At the HSE06 level, AlBaLaO6Ti (space group P4/nmm, no. 129) shows a theoretical band-gap energy of 4.40 eV. At the HSE06 level, F6Li2Te (space group P-31m, no. 162) shows a theoretical band-gap energy of 5.46 eV.